{"formula": "monoclinic HfO8Ti2Zr", "sg": "C2/m, monoclinic", "xc": "r²SCAN", "energy of formation [eV per atom]": -3.36}
{"formula": "SrCdF4", "sg": "P4/mmm", "xc": "WC", "energy of formation [eV per atom]": -3.01}
{"formula": "hexagonal C3N3Ta4V2", "sg": "P-62m, hexagonal", "xc": "r²SCAN", "remark": "doubtful: it includes the strain energy of another functional's geometry", "energy of formation [eV per atom]": -0.78}
{"formula": "trigonal ordered TiS1.25Se0.75", "sg": "P3m1, trigonal", "case": "ordering with P3m1 symmetry, 25% of pairs unlike", "xc": "r²SCAN", "remark": "doubtful: it includes the strain energy of another functional's geometry", "energy of formation [eV per atom]": -1.25}
{"formula": "orthorhombic C2ScTa", "sg": "Imma, orthorhombic", "xc": "GGA-PBEsol", "energy of formation [eV per atom]": -0.75}
{"formula": "hexagonal GeO6Sc2Zn", "sg": "P-6m2, hexagonal", "xc": "GGA-PBEsol", "energy of formation [eV per atom]": -2.49}
{"formula": "monoclinic ordered Sc0.5In0.5N", "sg": "Cm, monoclinic", "xc": "SevenNet-0 (machine-learned potential)", "energy of formation [eV per atom]": -0.83}
{"formula": "monoclinic AsOTa", "sg": "P21/c, monoclinic", "xc": "AM05", "energy of formation [eV per atom]": -1.25}
{"formula": "monoclinic HfMgO7Si2", "sg": "C2, monoclinic", "xc": "MACE-MPA-0 (machine-learned potential)", "energy of formation [eV per atom]": -3.17}
{"formula": "trigonal ordered ZnS0.5Se0.5", "sg": "P3m1, trigonal", "xc": "GGA-PBE", "energy of formation [eV per atom]": -0.79}
{"formula": "cubic Co2Mg11", "sg": "I-43m, cubic", "xc": "SevenNet-l3i5 (machine-learned potential)", "energy of formation [eV per atom]": 0.05}
{"formula": "trigonal AlAsGaSb", "sg": "P3m1, trigonal", "xc": "SevenNet-0+D3(BJ) (machine-learned potential)", "energy of formation [eV per atom]": -0.22}
{"formula": "orthorhombic lead metastannate", "sg": "Amm2, orthorhombic", "xc": "GGA-PBE", "energy of formation [eV per atom]": -1.35}
{"formula": "trigonal ordered Cd0.25Zn0.75O", "sg": "P3m1, trigonal", "xc": "GGA-PBEsol", "energy of formation [eV per atom]": -1.34}
{"formula": "monoclinic CaLa2NbO6", "sg": "P21/c, monoclinic", "xc": "GGA-PBEsol", "energy of formation [eV per atom]": -3.20}
{"formula": "tetragonal ordered Sn0.5Ge0.5O2", "sg": "I41/a, tetragonal", "xc": "GGA-PBEsol", "remark": "doubtful: it includes the strain energy of another functional's geometry", "energy of formation [eV per atom]": -1.67}
{"formula": "rhombohedral AlB5N6", "sg": "R3, rhombohedral", "xc": "WC", "remark": "doubtful: it includes the strain energy of another functional's geometry", "energy of formation [eV per atom]": -1.18}
{"formula": "monoclinic O4WZr", "sg": "Pc, monoclinic", "xc": "GGA-PBE", "energy of formation [eV per atom]": -2.48}
{"formula": "Pt2Pd3Ge2V3", "sg": "P3m1", "xc": "WC", "remark": "doubtful: it includes the strain energy of another functional's geometry", "energy of formation [eV per atom]": 0.06}
{"formula": "monoclinic F10Mn3Sr2", "sg": "C2/m, monoclinic", "xc": "PBE+U", "energy of formation [eV per atom]": -3.40}
{"formula": "cubic Co7Ge6Ti4", "sg": "Im-3m, cubic", "xc": "PW91", "remark": "doubtful: it includes the strain energy of another functional's geometry", "energy of formation [eV per atom]": -0.50}
{"formula": "Ca2BiNbO6", "sg": "P4/mmm", "xc": "LDA", "remark": "doubtful: it includes the strain energy of another functional's geometry", "energy of formation [eV per atom]": -2.42}
{"formula": "orthorhombic Co4HfSi4Zr", "sg": "Cmmm, orthorhombic", "xc": "GGA-PBE", "energy of formation [eV per atom]": -0.79}
{"formula": "tetragonal C2CrHf", "sg": "P4/mmm, tetragonal", "xc": "PET-OMat-S (machine-learned potential)", "remark": "not the ground state", "energy of formation [eV per atom]": -0.21}